Simulation summary

formula, space group, case, theory, E_f [eV]
LiB2C4, Amm2, "neutral B-on-Li antisite, 28-atom cell, from the pure elements", DFT-PBEsol, 1.76